Computed values

At the PBE0-D3(BJ) on r²SCAN+rVV10 geometries level, the reaction Ge-O + HBr → Ge-Br + H-O of one molecule with one Ge-O bond in amorphous GeO2 (at one 1.76 Å bond picked as typical, with the attacked Ge bonded to 4 O, and the leaving O to 2 Ge at an angle of 116° to the bond) (remark: a learned potential made the glass; the highest of 2 saddles; the attacked bond doesn't fully break) shows a calculated zone-centre energy gap of the cell at the reaction's saddle point of 4.06 eV. At the PBE0-D3(BJ) on r²SCAN+rVV10 geometries level, the reaction Si-O + NH3 → Si-NH2 + H-O of one molecule with one Si-O bond in amorphous TiSi2O6 (at one 1.6 Å bond picked as typical, with the attacked Si bonded to 4 O, and the leaving O to 1 Si and 2 Ti at angles of 100° and 151° to the bond) (remark: a learned potential made the glass; the attacked bond doesn't fully break) shows a calculated zone-centre energy gap of the cell at the reaction's saddle point of 5.77 eV and a calculated Eg (supercell, Γ, product state) of 5.74 eV. At the PBE0-D3(BJ) on r²SCAN+rVV10 geometries level, the reaction Si-O + CH3OH → Si-OCH3 + H-O of one molecule with one Si-O bond in glassy Si₂N₂O (at one 1.61 Å bond picked as typical, with the attacked Si bonded to 3 O and 1 N, and the leaving O to 2 Si at an angle of 114° to the bond) (remark: a learned potential made the glass) shows a calculated Eg(Γ) before the molecule arrives of 4.96 eV and a calculated Eg(Γ) of the cell in the reactant complex of 5.05 eV. According to PBE0-D3(BJ) on r²SCAN+rVV10 geometries, the reaction La-O + NH3 → La-NH2 + H-O of one molecule with one La-O bond in glassy La₂O₃ (at one 2.55 Å bond picked for a low transition state, with the attacked La bonded to 6 O, and the leaving O to 4 La at angles of 89°, 94° and 122° to the bond) (remark: a learned potential made the glass) has a calculated Eg(Γ) before the molecule arrives of 5.65 eV and a calculated Eg(Γ) of the cell in the reactant complex of 5.61 eV. At the PBE0-D3(BJ) on r²SCAN+rVV10 geometries level, the reaction In-O + HBr → In-Br + H-O of one molecule with one In-O bond in glassy In₂O₃ (at one 2.24 Å bond picked for a low transition state, with the attacked In bonded to 5 O, and the leaving O to 4 In at angles of 97°, 101° and 135° to the bond) (remark: a learned potential made the glass; the molecule falls apart with no barrier) shows a calculated Eg (supercell, Γ, product state) of 2.46 eV. At the PBE0-D3(BJ) on r²SCAN+rVV10 geometries level, the reaction Al-O + NH3 → Al-NH2 + H-O of one molecule with one Al-O bond in glassy LaAlO₃ (at one 1.76 Å bond picked as typical, with the attacked Al bonded to 4 O, and the leaving O to 2 Al and 1 La at angles of 120° and 134° to the bond) (remark: a learned potential made the glass; the attacked bond doesn't fully break) shows a calculated zone-centre energy gap of the cell at the reaction's saddle point of 5.86 eV and a calculated Eg (supercell, Γ, product state) of 5.82 eV. At the PBE0-D3(BJ) on r²SCAN+rVV10 geometries level, the reaction Sr-O + H2 → Sr-H + H-O of one molecule with one Sr-O bond in amorphous SrTiO3 (at one 2.48 Å bond picked as typical, with the attacked Sr bonded to 6 O, and the leaving O to 1 Ti and 3 Sr at angles of 99°, 110° and 149° to the bond) (remark: a learned potential made the glass; reducing the cations instead may be far more favourable; the attacked bond doesn't fully break) shows a calculated zone-centre energy gap of the cell at the reaction's saddle point of 4.88 eV and a calculated Eg (supercell, Γ, product state) of 4.83 eV. According to r²SCAN+rVV10, the reaction Hf-O + H2 → Hf-H + H-O of one molecule with one Hf-O bond in glassy Hf₂Si₂O₅N₂ (at one 2.21 Å bond picked for a low transition state, with the attacked Hf bonded to 6 O, and the leaving O to 3 Hf at angles of 99° and 137° to the bond) (remark: a learned potential made the glass; the attacked bond doesn't fully break; a higher saddle may lie on the way) has a calculated zone-centre energy gap of the cell at the reaction's saddle point of 3.19 eV. According to PBE0-D3(BJ) on r²SCAN+rVV10 geometries, the reaction Si-O + NH3 → Si-NH2 + H-O of one molecule with one Si-O bond in glassy La₂Si₂O₇ (at one 1.71 Å bond picked as typical, with the attacked Si bonded to 4 O, and the leaving O to 2 Si and 1 La at angles of 88° and 127° to the bond) (remark: a learned potential made the glass) has a calculated Eg(Γ) before the molecule arrives of 6.68 eV, a calculated Eg(Γ) of the cell in the reactant complex of 6.80 eV and a calculated Eg (supercell, Γ, product state) of 6.75 eV. At the PBE0-D3(BJ) on r²SCAN+rVV10 geometries level, the reaction Si-CH3 + CH3OH → Si-OCH3 + CH4 of one molecule with one Si-CH3 bond in organosilicate glass (SiCOH) with one methyl group to three Si (modelled as Si30C10O55H30) (at one 1.84 Å bond picked as typical, with the attacked Si bonded to 3 O and 1 C, and the leaving C to 3 H and 1 Si at angles of 109°, 111° and 112° to the bond) (remark: the glass is a bond-switching model) shows a calculated Eg(Γ) before the molecule arrives of 7.95 eV, a calculated Eg(Γ) of the cell in the reactant complex of 7.00 eV, a calculated zone-centre energy gap of the cell at the reaction's saddle point of 6.62 eV and a calculated Eg (supercell, Γ, product state) of 7.74 eV. At the PBE0-D3(BJ) on r²SCAN+rVV10 geometries level, the reaction Si-O + CH3OH → Si-OCH3 + H-O of one molecule with one Si-O bond in Si₃₂C₁₆O₄₈H₃₂ supercell representing OSG (SiCOH) with one CH₂ bridge per three oxygen bridges (at one 1.62 Å bond picked as typical, with the attacked Si bonded to 3 O and 1 C, and the leaving O to 2 Si at an angle of 133° to the bond) (remark: the glass is a bond-switching model; the highest of 2 saddles) shows a calculated zone-centre energy gap of the cell at the reaction's saddle point of 7.29 eV. At the PBE0-D3(BJ) on r²SCAN+rVV10 geometries level, the reaction Si-O + H2S → Si-SH + H-O of one molecule with one Si-O bond in glassy HfSiO₄ (at one 1.66 Å bond picked as typical, with the attacked Si bonded to 4 O, and the leaving O to 1 Si and 2 Hf at angles of 100° and 101° to the bond) (remark: a learned potential made the glass) shows a calculated Eg(Γ) before the molecule arrives of 6.57 eV, a calculated Eg(Γ) of the cell in the reactant complex of 4.55 eV and a calculated Eg (supercell, Γ, product state) of 5.30 eV.